Simulation summary

gas-phase reaction TiH4 + NH3 → TiH3(NH2) + H2
functional: transition-state theory on r2SCAN-D4//PBE0-D3(BJ)
remark: not checked against measurements; the reactants first form a complex; the barrier from the reactants' complex may be much higher; at the collision or kT/h limit
log10 k_eff (s⁻¹) per molecule at 100 Pa co-reactant pressure and 200 °C: 7.0
log10 k_eff (s⁻¹) per molecule at 100 Pa co-reactant pressure and 300 °C: 7.0
log10 k_eff (s⁻¹) per molecule at 100 Pa co-reactant pressure and 400 °C: 6.9

β-Si₃N₄(0001) (6.0 NH₂/nm², 6.0 NH/nm²), C atom (in C4H15HfN4; bonded to 3 H and N; one of 4 alike) of the adsorbed product of the step N-Hf(NMe2)3* + N2H4 → N-Hf(NMe2)2(NHNH2)* + HNMe2 (earlier: Hf(NMe2)4 binds at N-H and loses NMe2 as HNMe2), adsorbed at an areal density of 0.67/nm²
functional: HSE06 ΔSCF on r2SCAN+rVV10 geometries
remark: its lab check passed, but had no case like this; the product may have lower forms
carbon 1s ionisation energy referred to the adsorbate-free surface's vacuum level after calibration against a single measured line: 289.23 eV

Zn at the Σ5 (310)[001] symmetric tilt grain boundary in fcc Cu, one solute atom per 0.81 nm²
functional: r2SCAN meta-GGA
remark: only its sign was checked against measurements
change in ideal work of separation per segregant atom, Rice-Wang thermodynamic model, segregant remaining at its as-fractured site (negative if embrittling): -0.08 eV
change in the Griffith work of interfacial separation due to the solute (solute left at the site where cleavage finds it): -0.02 J m⁻²

N_O in amorphous In-Ga-Zn-O (In:Ga:Zn = 3:2:1), in place of an O atom that was bonded to Ga at 1.86 and 1.95 Å and In at 2.15 Å, Fermi level at the bottom of the conduction band, with 1/2 N₂ and 1/2 O₂ as references
functional: DD-PBE0
remark: a learned potential made the glass; not checked against measurements, and a related check on crystals missed; a single hole may be bound too weakly; one site in one model
energy of formation for charge state 0: 4.36 eV

α-cristobalite SiO₂(101) with single silanols (one OH per surface Si) at 4.9 per nm², reaction O-WCl4* + AlHMe2 → O-WHCl3* + AlMe2Cl (ligand swap with a co-reactant; following O-H* + WCl5 → O-WCl4* + HCl; the grafted W is bonded to one O and one OH of the surface), periodic surface cell, 1.63 nm²
functional: r2SCAN+rVV10
change in activation energy on including ZPE, with the adsorbed state as the initial state: 0.00 eV
change in the transition-state energy on including ZPE, versus separated reactants: 0.08 eV
zero-point correction to E_ads before reaction: 0.08 eV
ZPE(separated products) − ZPE(separated reactants): 0.02 eV

monoclinic HfO₂, F_O–Hᵢ, O site in a shell of 3 Hf, mean radius 2.08 Å, charge states +1 and 0 with net moments of 1 μB and 0 μB respectively, the +1 state being metastable
functional: HSE06 hybrid DFT
remark: one charge is never the lowest (negative U); such energies were too low in their lab check
vertical emission energy for radiative electron capture at charge state +1: 1.24 eV
vertical absorption energy for exciting an electron from the defect at charge 0 to the conduction band: 5.21 eV

regular aluminum-oxygen bond near the interface of amorphous Al₂O₃ on amorphous In₃GaZn₂O₈, 0.0 Å into the amorphous Al2O3 from interface 1, total charge 0, reaction: among the atoms of Al-O + H2, a step that breaks In-O, In-O, Zn-O, O-Al, O-Al, Al-O and H-H and forms Ga-H, Ga-O, In-H, Zn-O, Zn-O, O-Al, O-H and Al-O
functional: HISS
remark: one path at one site in one model; a more direct path may be much lower; may include a change elsewhere in the stack; more than one step, with one saddle converged; not checked against measurements
E_TS − E_IS: 2.62 eV
reverse barrier: 2.08 eV

gas-phase dissociation 1,3,5-C6H3F3 → C6H2F3 (SMILES Fc1[c]c(F)cc(F)c1) + H, parent molecule: 1,3,5-trifluorobenzene
functional: r2SCAN-D4//ωB97X-D3(BJ)
remark: not checked against measurements
0 K bond dissociation energy: 4.85 eV

Ge [Fd3̄m, #227], ordered Sn-for-Ge substitution (1 per 2 Ge sites), neutral GeSn supercell, space group F4̄3m, uniaxial tension along [111], all other stress components relaxed
functional: r2SCAN meta-GGA
strain energy at 15% tensile strain: 166.2 meV atom⁻¹
strain energy at 17.5% tensile strain: 212.9 meV atom⁻¹
strain energy at 20% tensile strain: 259.9 meV atom⁻¹
strain energy at 22.5% tensile strain: 306.0 meV atom⁻¹

gas-phase reaction HfF4 → HfF3 + F
functional: a collision-limit estimate on ωB97M-V//PBE0-D3(BJ) with Lindemann falloff
remark: not checked against measurements
decadic logarithm of the maximum rate coefficient in s⁻¹ at 300 °C in 100 Pa of N₂: -43.1

amorphous phase of In-Ga-Zn-O with 5:1:3 cation stoichiometry, O atom (neighbours Ga at 1.87 Å (which has 4 O), Zn at 1.88 Å (3 O), Zn at 1.91 Å (4 O); 2.86 Å from the defect) at an O vacancy (charge +2; the missing O was bonded to 2 In and 2 Zn; nearest metals In at 2.4 Å, Zn at 2.5 Å, Zn at 2.5 Å, In at 2.7 Å and Zn at 3.0 Å), 1 eV smearing, energy calibration from the experimental ZnO peak position
functional: LAK with a full core hole on r2SCAN geometries
remark: such values missed their lab check; a learned potential made the glass
X-ray absorption onset E_onset at the O K edge (0.25 Mb criterion): 531.69 eV
normalized first moment of the O K-edge XAS spectrum over 528–548 eV: 538.56 eV
energy of the 1st of 4 peaks in the oxygen K-edge X-ray absorption spectrum: 535.0 eV
O K-edge absorption peak energy (2nd of 4 peaks): 537.9 eV
energy position of peak 3 of 4 in the O K-edge absorption spectrum: 540.4 eV
E_peak (O K-edge XAS, peak 4 of 4): 545.0 eV

SiHMe3 adsorbed on AlN(0001), with NH2 on three in four of the top Al atoms and NH3 on the rest, not dissociated, surface concentration 1.00E14 cm-2
functional: HSE06-D3//r2SCAN+rVV10
remark: not checked against measurements; the slab has an unscreened polarization field
adsorption energy (negative if bound): -0.39 eV